Computed values

Within SG4, the (110) surface plane of AgIrZrSc (space group No. 216) (7.0 Å film) is found to have a work function of 3.76 eV.
Ga3AlMn16Ti4 (space group No. 215) was studied in r²SCAN (remark: doubtful: the cells may be in different spin or electronic states, so their differences needn't come from the stated change), where its net moment equals 0.55 μB per atom.
Within PET-MAD-S 1.6 (machine-learned potential), a substitutional strontium impurity at the barium site (9-fold site) in Al5Ba5P (space group No. 187) (1 in 15) is found to have a substitution energy of 0.29 eV.
Within r²SCAN, a substitutional lithium impurity at the silver site in Ag2Au10Ca (space group No. 2) (1 in 4) is found to have a lattice constant a of 5.558 Å, a lattice constant b of 7.078 Å, a lattice constant c of 7.302 Å, a mean distance from the doped site to its 10 nearest neighbours of 2.719 Å and a change in volume per atom of -1.365 %.
Within r2SCAN+D3(BJ)-ATM, a substitutional germanium impurity at the phosphorus site in BeK4P2 (space group No. 166) (1 in 14) is found to have a net spin moment of the cell of 1 μB and a largest spin moment on one atom of 0.164 μB.
Bi substituting for Se (4-fold site) in Sr2SnSe4 (space group Ama2) (1 in 16) was studied in GGA-PBEsol, where its net spin moment of the cell equals 1 μB and its largest spin moment on one atom equals 0.262 μB.
Within PET-MAD-S 1.6 (machine-learned potential), a neutral carbon vacancy in Si5C (space group No. 36) (60-atom cell, C-rich) is found to have a defect formation energy of 0.50 eV.
Pb2Ti6O (space group No. 164) was studied in HSE, where its density of states within about 0.4 eV of the Fermi level equals 0.612 states/eV per atom.
Within HISS+SOC, the (10-10) surface of LiSbF6 (space group R-3) (4.5 Å film) is found to have an electron affinity of 5.77 eV.
Within GGA-PBEsol, a substitutional cadmium impurity at the copper site (site 1 of 2) in kesterite-type ZnCu2GeS4 (1 in 8) is found to have a substitution energy of 0.77 eV.
Within r²SCAN, Al2In2Cu4S6TeSe (space group No. 1) is found to have a mean electron mass of 0.18 electron masses.
Within TM, Ca5Mg4Al (space group P4/mmm) is found to have a density of states within about 0.2 eV of the Fermi level of 0.780 states/eV per atom.
Within HSE, a neutral carbon interstitial defect in In7MgSr2 (space group No. 115) (30-atom cell, from the pure elements) (remark: doubtful: it includes the strain energy of another functional's geometry) is found to have a defect formation energy of 3.62 eV.
Within GGA-PBEsol, Ni5Pt2Fe2 (space group No. 12) is found to have a bulk modulus of 229 GPa.
Within r²SCAN, ScTiHf2Pd12 (space group I4/mmm) is found to have a density of states within about 0.4 eV of the Fermi level of 0.149 states/eV per atom and an energy of mixing from ScHfPd6 and TiHfPd6 in the P4/mmm structure of -11.91 meV/atom.
Within r²SCAN, CrAlF6 (space group R-3) is found to have a largest spin moment on one atom of 2.554 μB.
A two-dimensional structure of Rh2BaF12 (space group No. 2) (2 layers) was studied in r2SCAN+D3(BJ), where its largest spin moment on one atom equals 1.064 μB.
Within r2SCAN+rVV10, the (10-10) surface plane of Zn2Ni2Ge (space group No. 164) (6.8 Å film) (remark: doubtful: it includes the strain energy of another functional's geometry) is found to have a surface energy of 1.97 J/m².
TiMo3S6Se2 (space group Pmm2) was studied in r²SCAN, where its density of states within about 0.4 eV of the Fermi level equals 0.335 states/eV per atom.
Within r²SCAN, the (100) surface plane of ZnCo2Sc2 (space group No. 71) (5.9 Å film) is found to have a density of states within about 0.2 eV of the Fermi level of 0.848 states/eV per atom.
Within r²SCAN, SnGeSi10 (space group No. 156) is found to have a lattice constant a of 3.926 Å and a lattice constant c of 19.27 Å.
Within r²SCAN, a substitutional strontium impurity at the ruthenium site in TiSi2-type Al2Ru (1 in 8) is found to have a lattice constant a of 4.821 Å, a lattice constant b of 8.221 Å, a lattice constant c of 8.957 Å, a mean distance from the doped site to its 10 nearest neighbours of 2.866 Å and a change in volume per atom of 7.629 %.
A neutral In vacancy (site 2 of 2) in In2GaAl3Sb6 (space group P3m1) (36-atom cell) was studied in MVS (remark: doubtful: the moment doesn't fit the electron count, so bands are partly filled on this k-mesh), where its computed widest gap near the Fermi level equals 0.375 eV and its computed gap between filled and empty levels equals 0.000 eV.
Within GGA-PBEsol, neutral antisite cobalt on the boron sublattice in CoMgB (space group No. 129) (24-atom cell, from the pure elements) is found to have a defect formation energy of 2.56 eV.